Computed values

We ran r²SCAN ΔSCF on r²SCAN+rVV10 geometries on a surface Al atom (bonded to 9 Al, and to Si of the adsorbate; 0.3 Å above the adsorbate-free surface's top heavy atom) beside intact adsorbed SiH2I2 on bare Al(111) (coverage 0.91 per nm²) (remark: its lab check passed, but had no case like this) and found that its Al 2p3/2 BE (vs. E_F, one-point calibration to experiment) is 72.59 eV, its ΔBE(Al 2p3/2) vs. the substrate peak is -0.06 eV, its initial-state part of BE(Al 2p3/2) − BE(substrate Al 2p3/2) is -0.08 eV and its Al 2p3/2 final-state shift vs. the substrate line is 0.02 eV.